## Ga4AlPN6 (R3)
r2SCAN meta-GGA results
bulk modulus K: 180 GPa